We ran PBEsol on WRu [Cmmm] and found that its volume is 14.6 Å³ per atom.
When Sc2Zr2O7 [Fd-3m, cubic] is calculated with MACE-MPA-0 (machine-learned potential) (remark: without LO-TO splitting), the highest zone-center phonon is 768 cm⁻¹.
When Sr2GeSiN4 [I-4, tetragonal] is calculated with PBEsol, the electron effective mass is 0.32 electron masses.
We ran SevenNet-l3i5 (machine-learned potential) on Au2Ag2In [C2/m, monoclinic] and found that its lowest optical phonon at the zone centre (negative if imaginary) is 58.27 cm⁻¹.
We ran PBEsol on LaYCu2O4 [P-6m2] (2 + 2 superlattice) and found that its formation energy is -2.34 eV per atom.
We ran r2SCAN on TiTaWAl [Pmmm, orthorhombic] and found that its volume is 16.3 Å³ per atom.
When CoAgSn2 [P-3m1] is calculated with HSE06, the density of states within about 0.2 eV of the Fermi level is 0.437 states/eV per atom and the mean Fermi velocity is 8.099 10⁵ m/s.
When Cd4SSe2Te [P-4m2, tetragonal] (pressure: 6 GPa) is calculated with PBEsol, the volume is 25.9 Å³ per atom.